Computed values

When Sc3Al2As3Se3 (space group Pmm2) is calculated with r2SCAN meta-GGA, the mixing energy relative to Al5As3Se3 and Sc5As3Se3 in the Pmm2 structure is 18.53 meV/atom.